Compound	Space group	Case	Theory	Remark	⁹¹Zr nuclear quadrupole coupling constant (NQCC) [MHz]
monoclinic ZrO2	P21/c	Ni on Zr's site, charge +1, spin 1/2, about C1 symmetry, nucleus: Zr with 7 O at 2.04 to 2.26 Å, 4.23 Å from the atom with the most spin	DD-PBE0 on HSE06 geometries	not checked against measurements; a lower, rearranged state exists	-30.1